- H interstitial in low-density amorphous InGaZnO4 (5.24 g/cm³), 168-atom supercell, sample 5: r2SCAN + transition-state theory (remark: a learned potential made the glass; the activation energy is too high, to judge by measurements) base-10 logarithm of the defect diffusivity in cm²/s at 100 °C, Fermi energy at the conduction band edge, with trapping at charge -1 -15.2, base-10 logarithm of the defect diffusivity in cm²/s at 200 °C, Fermi energy at the conduction band edge, with trapping at charge -1 -12.4, base-10 logarithm of the defect diffusivity in cm²/s at 300 °C, Fermi energy at the conduction band edge, with trapping at charge -1 -10.6, base-10 logarithm of the defect diffusivity in cm²/s at 400 °C, Fermi energy at the conduction band edge, with trapping at charge -1 -9.4
- oxygen vacancy in amorphous Ga–Zn–O (Ga:Zn = 1:2), 156-atom supercell, sample 5: DD-PBE0 + transition-state theory with r2SCAN prefactors (remark: a learned potential made the glass; not checked against measurements) base-10 logarithm of the defect diffusivity in cm²/s at 100 °C, Fermi energy at the conduction band edge, with trapping at charge 0 -39.4, base-10 logarithm of the defect diffusivity in cm²/s at 200 °C, Fermi energy at the conduction band edge, with trapping at charge 0 -30.9, base-10 logarithm of the defect diffusivity in cm²/s at 300 °C, Fermi energy at the conduction band edge, with trapping at charge 0 -25.4, base-10 logarithm of the defect diffusivity in cm²/s at 400 °C, Fermi energy at the conduction band edge, with trapping at charge 0 -21.5